Computed values

formula; symmetry; case; functional; remark; result
Ba2SrTi3O9; Amm2; -; rSCAN; doubtful; harmonic mean of the directional hole effective masses 1.234 m0
HgCdMg2Te4; Cm, #8; -0.75% (001) biaxial strain; RPBE; -; "harmonic mean of the directional hole effective masses 0.266 m0; strain-induced change in total energy 0.540 meV per atom; direction-averaged in-plane stress σ_ip (positive for tension) -0.314 GPa"
HfGe2Si3N8; Pm, #6; +1.6% (100) biaxial strain; PBEsol; doubtful; harmonic mean of the directional hole effective masses 1.608 m0
Al4Se3S; P3m1; -; r2SCAN+D4; -; harmonic mean of the directional hole effective masses 0.573 m0
HfO2; Pca21, #29; [100]–[010] shear strain: +3%; PBEsol; -; "harmonic mean of the directional hole effective masses 2.094 m0; strain-induced change in total energy 4.219 meV per atom; shear stress 4.079 GPa"
TiHf3Se8; Pmm2, #25; -; PBE; doubtful: the gap is so narrow that the bands may be inverted; harmonic mean of the directional hole effective masses 0.270 m0
tetragonal BiOBr; P4/nmm, #129; +0.75% uniaxial deformation along [100]; r2SCAN+D4; doubtful; harmonic mean of the directional hole effective masses 1.025 m0
defect chalcopyrite CdGa2Se4; I-4; +2% biaxial strain in the (110) plane; GLLB-SC; -; harmonic mean of the directional hole effective masses 0.394 m0
SiCO4; C2221, #20; P = 10 GPa; PBE; -; harmonic mean of the directional hole effective masses 1.791 m0
Zn2CdMg3Te6; P3m1, #156; -; PBEsol; -; harmonic mean of the directional hole effective masses 0.331 m0
Ge2SbVO6; Amm2; -; PBE; -; harmonic mean of the directional hole effective masses 1.244 m0
MgZn4S3Se2; R3m; -1.6% biaxial strain in the (0001) plane; vdW-DF-cx; -; "harmonic mean of the directional hole effective masses 0.371 m0; strain-induced change in total energy 4.051 meV per atom; direction-averaged in-plane stress σ_ip (positive for tension) -2.053 GPa"
ZnRh2O4; Fd-3m; -; revPBE; -; harmonic mean of the directional hole effective masses 2.343 m0
Ga2Sc2YN5; Imm2, #44; -; r2SCAN+rVV10+SOC; -; harmonic mean of the directional hole effective masses 0.436 m0
SnTiSr2O6; I4/m, #87; P = 6 GPa; r²SCAN; doubtful; harmonic mean of the directional hole effective masses 1.634 m0
TiAlSnLaO6; F-43m, #216; +2% uniaxial deformation along [111]; PBE; doubtful: the cell's symmetry or starting geometry may have kept it from a lower structure; "harmonic mean of the directional hole effective masses 0.890 m0; strain-induced change in total energy 3.750 meV per atom; uniaxial stress (+ tensile, − compressive) 5.440 GPa"